First-principles data

K₂ScTlI₆ (R3, no. 146) by PBEsol -> density ρ 4.215 g/cc, average nearest-neighbor distance ⟨d_NN⟩ 3.039 Å, unit-cell edge length a 8.406 Å, unit cell dimension c 42.06 Å, average I-site bond length (first coordination sphere) 2.877 Å
CuAg₇ (Fm3̄m, no. 225), biaxial ε_∥ = -1%, (100) plane by r²SCAN -> density ρ 10.32 g/cc, average nearest-neighbor distance ⟨d_NN⟩ 2.837 Å, shortest Ag–neighbor distance in the first coordination shell 2.837 Å, longest Ag–neighbour distance in the first coordination sphere 2.893 Å, relative change in the (100) interplanar spacing 0.935 %
SiSn (Fm3̄m, no. 225) by r²SCAN -> density ρ 5.495 g/cc, average nearest-neighbor distance ⟨d_NN⟩ 2.810 Å, unit-cell edge length a 5.619 Å, shortest interatomic distance involving Sn 2.810 Å
Ti₃SSe₅ (Cm, no. 8) by r2SCAN+D3(BJ) -> density ρ 4.924 g/cc, average nearest-neighbor distance ⟨d_NN⟩ 2.496 Å, unit-cell edge length a 13.45 Å, b-axis lattice constant 3.511 Å, unit cell dimension c 8.554 Å, conventional unit-cell parameter β 107.7 deg
Sn₅SSe₃Te (I4mm, no. 107) by r²SCAN -> density ρ 5.796 g/cc, average nearest-neighbor distance ⟨d_NN⟩ 2.816 Å, unit-cell edge length a 4.290 Å, unit cell dimension c 30.83 Å, average distance from the Sn site to its 6 nearest neighbors 3.060 Å
HfMnPtRh (F4̄3m, no. 216) by r²SCAN -> density ρ 13.64 g/cc, average nearest-neighbor distance ⟨d_NN⟩ 2.759 Å, unit-cell edge length a 6.372 Å, average distance from the Pt site to its 8 nearest neighbors 2.759 Å
CoNi (P4/nmm, no. 129) by PBEsol -> density ρ 9.425 g/cc, average nearest-neighbor distance ⟨d_NN⟩ 2.441 Å, unit-cell edge length a 2.444 Å, unit cell dimension c 6.942 Å, average distance from the Ni site to its 12 nearest neighbors 2.452 Å
W₇Ge (I4/mmm, no. 139) by PBEsol -> density ρ 18.24 g/cc, average nearest-neighbor distance ⟨d_NN⟩ 2.705 Å, unit-cell edge length a 4.445 Å, unit cell dimension c 12.53 Å, average W-site bond length (first coordination sphere) 2.844 Å
ZnGeAs₂ (Pmm2, no. 25) by r²SCAN -> density ρ 5.302 g/cc, average nearest-neighbor distance ⟨d_NN⟩ 2.435 Å [experimental value: ZnGeAs2 (I-42d): density 5.26 g/cm³ (298 K, pycnometry)]
Ti₄S₆SeTe (P3m1, no. 156) by r2SCAN+rVV10 -> density ρ 3.974 g/cc, average nearest-neighbor distance ⟨d_NN⟩ 2.459 Å, unit-cell edge length a 3.465 Å, unit cell dimension c 23.73 Å, average Ti-site bond length (first coordination sphere) 2.441 Å
Sr₂Al₃GaSe₈ (Pm, no. 6) by HSE06 -> density ρ 4.168 g/cc, average nearest-neighbor distance ⟨d_NN⟩ 2.517 Å, unit-cell edge length a 6.239 Å, b-axis lattice constant 11.08 Å, unit cell dimension c 6.338 Å, conventional unit-cell parameter β 119.4 deg
ScB₃N₄ (P4̄3m, no. 215) by HSE06 -> density ρ 3.576 g/cc, average nearest-neighbor distance ⟨d_NN⟩ 1.689 Å, unit-cell edge length a 3.957 Å, average distance from the B site to its 4 nearest neighbors 1.656 Å
NaAcPb₂S₄ (Cmme, no. 67) by HSE06 -> density ρ 6.144 g/cc, average nearest-neighbor distance ⟨d_NN⟩ 2.953 Å, unit-cell edge length a 8.482 Å, b-axis lattice constant 11.87 Å, unit cell dimension c 8.516 Å
CdHg₃S₃Se (Amm2, no. 38) by r²SCAN -> density ρ 6.878 g/cc, average nearest-neighbor distance ⟨d_NN⟩ 2.573 Å, unit-cell edge length a 4.237 Å, b-axis lattice constant 8.464 Å, unit cell dimension c 11.97 Å, average distance from the Hg site to its 4 nearest neighbors 2.595 Å
ZrHf2Se6 (P-31m) by r2SCAN+D3(BJ) -> density ρ 6.739 g/cc, average nearest-neighbor distance ⟨d_NN⟩ 2.666 Å, unit-cell edge length a 6.509 Å, unit cell dimension c 6.192 Å, average distance from the Hf site to its 6 nearest neighbors 2.663 Å
TaTiRu₃Co₃ (P4̄m2, no. 115) by r²SCAN -> density ρ 11.38 g/cc, average nearest-neighbor distance ⟨d_NN⟩ 2.617 Å, unit-cell edge length a 3.728 Å, unit cell dimension c 7.445 Å, average distance from the Ti site to its 12 nearest neighbors 2.649 Å
Pb2Cd2SnSe5 (P1) by PBEsol -> density ρ 7.494 g/cc, average nearest-neighbor distance ⟨d_NN⟩ 2.874 Å
Ta₃W₂Nb (Cmmm, no. 65) by PBEsol -> density ρ 16.47 g/cc, average nearest-neighbor distance ⟨d_NN⟩ 2.783 Å, unit-cell edge length a 4.564 Å, b-axis lattice constant 13.70 Å, unit cell dimension c 6.471 Å, average distance from the Nb site to its 8 nearest neighbors 2.817 Å
Fe3Pt2Pd (Imma), spins alternating (110) planes by r²SCAN -> density ρ 13.22 g/cc, average nearest-neighbor distance ⟨d_NN⟩ 2.655 Å
HgZr₂Mo (P4/mmm, no. 123) by r²SCAN -> density ρ 9.865 g/cc, average nearest-neighbor distance ⟨d_NN⟩ 2.926 Å, unit-cell edge length a 3.448 Å, unit cell dimension c 6.781 Å, average distance from the Hg site to its 14 nearest neighbors 3.222 Å
La₃Au₃Bi₂AsH₃ (R3, no. 146) by r²SCAN -> density ρ 9.881 g/cc, average nearest-neighbor distance ⟨d_NN⟩ 2.202 Å, unit-cell edge length a 7.914 Å, unit cell dimension c 13.97 Å, average distance from the Bi site to its 3 nearest neighbors 2.890 Å
HfFeIr₂Co₂Al₂ (P4̄m2, no. 115) by PBEsol -> density ρ 12.20 g/cc, average nearest-neighbor distance ⟨d_NN⟩ 2.559 Å, unit-cell edge length a 4.227 Å, unit cell dimension c 6.022 Å, average distance from the Fe site to its 8 nearest neighbors 2.541 Å
MoGa₂SbO₈ (Cmmm, no. 65) by r²SCAN (remark: not the ground state) -> density ρ 6.274 g/cc, average nearest-neighbor distance ⟨d_NN⟩ 1.957 Å, unit-cell edge length a 6.385 Å, b-axis lattice constant 6.516 Å, unit cell dimension c 6.172 Å, average distance from the Ga site to its 6 nearest neighbors 1.990 Å
AgGaTe₂ (Ima2, no. 46) by r²SCAN -> density ρ 5.793 g/cc, average nearest-neighbor distance ⟨d_NN⟩ 2.653 Å, unit-cell edge length a 8.916 Å, b-axis lattice constant 8.916 Å, unit cell dimension c 12.48 Å [experimental value: AgGaTe2 (chalcopyrite, I-42d): density 6.05 g/cm³ (X-ray)]
HgSn₄Se₅ (R3̄m, no. 166) by r²SCAN -> density ρ 6.704 g/cc, average nearest-neighbor distance ⟨d_NN⟩ 2.970 Å, unit-cell edge length a 4.239 Å, unit cell dimension c 51.12 Å, average distance from the Hg site to its 6 nearest neighbors 2.942 Å
K2TaBr6 (Fm-3m), -1.2% uniaxial strain along [110] by r²SCAN -> density ρ 4.284 g/cc, average nearest-neighbor distance ⟨d_NN⟩ 2.804 Å, shortest K–neighbor distance in the first coordination shell 3.662 Å, longest K–neighbour distance in the first coordination sphere 3.711 Å, strain averaged over the two transverse directions 0.330 %
Mg5SnSe4Te2 (Pmm2) by r²SCAN -> density ρ 4.633 g/cc, average nearest-neighbor distance ⟨d_NN⟩ 2.860 Å, unit-cell edge length a 3.621 Å, b-axis lattice constant 11.75 Å, unit cell dimension c 6.835 Å, average distance from the Mg site to its 6 nearest neighbors 2.878 Å
HfZrTi₂Pd₄Cu₄Ga₄ (I4̄2m, no. 121) by r²SCAN -> density ρ 9.238 g/cc, average nearest-neighbor distance ⟨d_NN⟩ 2.650 Å, unit-cell edge length a 6.103 Å, unit cell dimension c 12.78 Å, average Ga-site bond length (first coordination sphere) 2.799 Å
Cu₄Cd₃PbBi₄ (P4̄3m, no. 215) by r²SCAN -> density ρ 9.658 g/cc, average nearest-neighbor distance ⟨d_NN⟩ 2.818 Å, unit-cell edge length a 6.550 Å, average distance from the Pb site to its 4 nearest neighbors 2.892 Å
Ti₂ZrMoTe₈ (P2/m, no. 10) by rVV10 -> density ρ 6.358 g/cc, average nearest-neighbor distance ⟨d_NN⟩ 2.818 Å, unit-cell edge length a 6.661 Å, b-axis lattice constant 3.823 Å, unit cell dimension c 13.37 Å, conventional unit-cell parameter β 90.16 deg
W₂Ru (I4/mmm, no. 139) by r²SCAN -> density ρ 16.82 g/cc, average nearest-neighbor distance ⟨d_NN⟩ 2.691 Å, unit-cell edge length a 3.150 Å, unit cell dimension c 9.328 Å, average distance from the W site to its 14 nearest neighbors 2.892 Å
Rb2LaReN4 (I-4) by r²SCAN -> density ρ 5.323 g/cc, average nearest-neighbor distance ⟨d_NN⟩ 2.199 Å, unit-cell edge length a 6.361 Å, average distance from the Rb site to its 4 nearest neighbors 3.047 Å